{"formula": "Na4CdU3N8", "sg": "R-3m", "case": "Nb_U defect, in equilibrium with the phases into which the crystal would decompose", "xc": "r²SCAN with HSE06 band edges", "defect formation energy at the valence band maximum (q = -1) [eV]": 1.94}
{"formula": "La4Si2O7Se3", "sg": "I41/amd", "case": "Zr on La's site, site 16h at 0 0.01 0.33, in the growth that favours it most", "xc": "r²SCAN with HSE06 band edges", "defect formation energy at the valence band maximum (q = +2) [eV]": 0.23, "defect formation energy at the valence band maximum (q = +1) [eV]": 0.02}
{"formula": "scheelite-type YVO4", "case": "Tm_Y defect, in the growth that favours it most", "xc": "r²SCAN with HSE06 band edges", "defect formation energy at the valence band maximum (q = 0) [eV]": 0.25}
{"formula": "Ag2HgSnSe4", "sg": "Pmn21", "case": "Hg on Sn's site, in the growth that favours it most", "xc": "r²SCAN+rVV10 with HSE06 band edges", "defect formation energy at the valence band maximum (q = +1) [eV]": 1.32, "defect formation energy at the valence band maximum (q = 0) [eV]": 1.32, "defect formation energy at the valence band maximum (q = -2) [eV]": 2.04}
{"formula": "CaWO4", "sg": "I4_1/a", "case": "Ca_W defect, in the growth that favours it most", "xc": "r²SCAN with HSE06 band edges", "remark": "further charges may be stable", "defect formation energy at the valence band maximum (q = +2) [eV]": 2.35, "defect formation energy at the valence band maximum (q = +1) [eV]": 3.46, "defect formation energy at the valence band maximum (q = 0) [eV]": 5.17, "defect formation energy at the valence band maximum (q = -1) [eV]": 7.22, "defect formation energy at the valence band maximum (q = -2) [eV]": 9.78, "defect formation energy at the valence band maximum (q = -3) [eV]": 12.57}
{"formula": "Sr2MgMoO6", "sg": "I4/m", "case": "Li_Mg defect, in the growth that favours it most", "xc": "r²SCAN with HSE06 band edges", "defect formation energy at the valence band maximum (q = +1) [eV]": 0.28}
{"formula": "α-ZrW2O8", "case": "Nb_Zr defect, in the growth that favours it most", "xc": "r²SCAN with HSE06 band edges", "defect formation energy at the valence band maximum (q = +1) [eV]": -2.96, "defect formation energy at the valence band maximum (q = 0) [eV]": 0.93, "defect formation energy at the valence band maximum (q = -1) [eV]": 5.53, "defect formation energy at the valence band maximum (q = -2) [eV]": 10.64}
{"formula": "La2MgZnTe5", "sg": "Cmc21", "case": "Gd on La's site, site 4a at 0 0.13 0.38, in the growth that favours it most", "xc": "r²SCAN+rVV10 with HSE06 band edges", "defect formation energy at the valence band maximum (q = 0) [eV]": 0.22}
{"formula": "Ca3ZrSi2O9", "sg": "P2_1/c", "case": "Nb_Zr defect, in the growth that favours it most", "xc": "r²SCAN with HSE06 band edges", "defect formation energy at the valence band maximum (q = +1) [eV]": -3.72, "defect formation energy at the valence band maximum (q = 0) [eV]": 0.41, "defect formation energy at the valence band maximum (q = -1) [eV]": 5.70, "defect formation energy at the valence band maximum (q = -2) [eV]": 11.87}
{"formula": "rutile SnO2", "sg": "P42/mnm", "case": "interstitial K, in the growth that favours it most", "xc": "r²SCAN with HSE06 band edges", "defect formation energy at the valence band maximum (q = +1) [eV]": 3.09, "defect formation energy at the valence band maximum (q = 0) [eV]": 5.90}
{"formula": "Tm3B5O12", "sg": "Pmna", "case": "Ge_B defect, site 4h at 0 0.46 0.85, in the growth that favours it most", "xc": "r²SCAN with HSE06 band edges", "remark": "further charges may be stable", "defect formation energy at the valence band maximum (q = +1) [eV]": -2.51}
{"formula": "Nb2O2(Se2O5)(SeO3)2", "sg": "Pc", "case": "W_Nb defect, site 2a at 0 0.0 0, in the growth that favours it most", "xc": "r²SCAN with HSE06 band edges", "defect formation energy at the valence band maximum (q = +1) [eV]": -1.28, "defect formation energy at the valence band maximum (q = 0) [eV]": 1.71, "defect formation energy at the valence band maximum (q = -1) [eV]": 4.24}